First-principles data

Q: What does HSE06 on r2SCAN geometries give for 1.3×10²¹ cm⁻³ Ti-doped SiC (polytype 4H, P63mc, C-site dopant fraction 2.78%) (periodic array of neutral dopants, site beside 4 Si (quasi-cubic), at the undoped r2SCAN lattice, site symmetry m, no spin-orbit coupling) (remark: not checked against measurements)?
A: The theoretical mean energy of the third-lowest impurity band in the gap (above the valence band edge) is 1.97 eV, the theoretical bottom of the third-lowest impurity band in the gap (above the valence band edge) is 1.78 eV, the theoretical top of the third-lowest impurity band in the gap (above the valence band edge) is 2.05 eV, the filling of the third-lowest impurity band in the gap is 100 %, the share on Ti of the third-lowest impurity band in the gap is 48 % and the share on Ti's neighbors of the third-lowest impurity band in the gap is 23 %.

Task: estimate the LAK on r2SCAN geometries result for an O atom (bonded to 1 In and 2 Ga; to 2 In and 2 Ga without the defect; 2.19 Å from the defect) at an O vacancy (charge +2; the missing O was bonded to 2 Ga and 1 Zn; nearest metals Ga at 2.0 Å, Ga at 2.3 Å, Ga at 2.6 Å, Zn at 2.7 Å and In at 3.4 Å) in amorphous In-Ga-Zn-O (In:Ga:Zn = 1:4:1) (remark: such values missed their lab check; a learned potential made the glass; includes a lasting rearrangement of the glass).
Answer: quadrupole coupling C_Q of ¹⁷O 5.46 MHz

Q: What does r2SCAN ΔSCF on r2SCAN+rVV10 geometries give for a C atom (bonded to 3 H and C; C-C 1.53 Å) of intact adsorbed ZnEt2 on bare β-Si₃N₄ (101̄0) surface (coverage 0.76 per nm²) (remark: not checked against measurements; at best metastable, as a reacted form is lower)?
A: The core-level C 1s binding-energy shift (relative to C bonded to 3 H and C in gaseous ZnEt2) is -1.27 eV, the initial-state part of the C 1s shift (relative to C bonded to 3 H and C in gaseous ZnEt2) is -0.11 eV and the final-state (screening) part of the C 1s shift (relative to C bonded to 3 H and C in gaseous ZnEt2) is -1.16 eV.

Q: What does harmonic transition-state theory on optB88-vdW//rev-vdW-DF2 give for the reaction AlH(CH3)2* → Al(CH3)2* + H* on Al-terminated RuAl(100) precovered with 1.9 dmbd per nm² (1.61 nm² cell, dmbd: 2,3-dimethylbutadiene) (remark: the same calculation in rev-vdW-DF2 missed its lab check on clean surfaces' barriers; the program warned about an electronic state)?
A: The log10 of the backward rate constant in s⁻¹ (300 °C, per site at unit coverages) is 6.7.

Q: What does HSE06 on r2SCAN geometries give for a Ga atom (bonded to 4 O; 3.72 Å from the defect) at an O vacancy (charge +2; the missing O was bonded to 2 Ga and 1 Zn; nearest metals Ga at 1.9 Å, Ga at 2.0 Å, Zn at 2.0 Å, Zn at 3.2 Å and Ga at 3.3 Å) in amorphous gallium-zinc oxide (2:1 Ga:Zn) (remark: such values missed their lab check; a learned potential made the glass; includes a lasting rearrangement of the glass; the sign means little, as η is near 1)?
A: The quadrupole coupling C_Q of ⁷¹Ga is 13.1 MHz.

Q: What does PBEsol ΔSCF on r2SCAN+rVV10 geometries give for a C atom (in C2H6Ga; bonded to 3 H and Ga; C-Ga 1.97 Å) of reacted GaMe3 (split into C2H6Ga (on O) and CH3 (on Ga)) on bare β-Ga2O3(010) (coverage 0.73 per nm²) (remark: its lab check passed, but had no case like this; the surface is metastable, as it has a lower form; other products may be lower)?
A: The core-level C 1s binding energy (from the vacuum level of the adsorbate-free surface, calibrated to one measured line) is 289.95 eV.

Q: What does r2SCAN+rVV10 give for the band of the Si-H stretch of SiH bonded to three Si (2 modes per cell) beside the reacting site before the step SiH3CH3(g) → SiH3* + CH3* (at two bonded surface atoms (bare Si and bare Si)) on H-terminated Si(110) (apart from the reaction site) (1.3 nm² cell) (remark: not checked against measurements)?
A: The infrared intensity (per cell, field normal to the surface) is 16 km/mol.

Q: What does ωB97M-V/SMD//B3LYP-D4 give for the first transition state in the aqueous cleavage of the Si-O bond of Si(OH)F2-OSiH3 (a cluster model of SiO2) by acid hydrolysis with H3O⁺ (2 further explicit waters, etchant at 1 mol/L, associative path; at this point: Si-O forms)?
A: The Si-O Wiberg bond order (bond to the leaving group) is 0.76, the intrinsic atomic orbital charge on the central Si is 2.04 e, the intrinsic atomic orbital charge on the leaving O is -1.02 e and the Si-O Wiberg bond order (forming bond) is 0.20.

Q: What does DFT-HSE06 give for La on Hf's site next to Y on Hf's site in HfSiO4 (space group I41/amd) (charge 0, spin 1, about C1 symmetry, nucleus: O with 1 Si at 1.62 Å, 1 Hf at 2.15 Å and 1 Y at 2.60 Å, 6.67 Å from the atom with the most spin) (remark: the defect's images may have set the spin's place)?
A: The net p spin on the atom (in its PAW sphere) is 0.398 electrons.

Q: What does DFT-r2SCAN give for a substrate-free layer, 1.32 nm thick, parallel to the (0001) plane of NbSi₂ (space group P6₂22) (6 atomic layers, 300 K, current along [11-20], by projection on atomic spheres)?
A: The share of the ballistic conductance (layer 1 from the top, Nb/Si) is 23.6 %, the share of the ballistic conductance (layer 2 from the top, Nb/Si) is 11.4 %, the share of the ballistic conductance (layer 3 from the top, Nb/Si) is 10.8 %, the share of the ballistic conductance (layer 4 from the top, Nb/Si) is 6.5 %, the share of the ballistic conductance (layer 5 from the top, Nb/Si) is 16.0 % and the share of the ballistic conductance (layer 6 from the top, Nb/Si) is 31.7 %.

Task: estimate the PBEsol on HSE06 geometries result for Al on Si's site next to C on Si's site in 4H-SiC (space group P63mc) (4H polytype, charge 0, spin 1/2, on the quasi-cubic site of Si and the quasi-cubic site of Si, about C1 symmetry, nucleus: Si with 4 C at 1.86 to 1.94 Å, 1.94 Å from the atom with the most spin) (remark: the isotropic part lacks core polarization).
Answer: isotropic ²⁹Si hyperfine coupling a 11.5 MHz and axial ²⁹Si hyperfine coupling b (A∥ = a + 2b) -0.23 MHz

Q: What does DD-PBE0 + transition-state theory with r2SCAN prefactors give for interstitial H in amorphous In-Sn-Zn oxide (In:Sn:Zn = 4:1:1) (mean over samples) (remark: a learned potential made the glass; the activation energy is too high, to judge by measurements on In-Ga-Zn oxides)?
A: The log10 of the defect's diffusivity in cm²/s (charge +1, at 100 °C) is -17.6, the log10 of the defect's diffusivity in cm²/s (charge +1, at 200 °C) is -14.1, the log10 of the defect's diffusivity in cm²/s (charge +1, at 300 °C) is -11.8 and the log10 of the defect's diffusivity in cm²/s (charge +1, at 400 °C) is -10.3.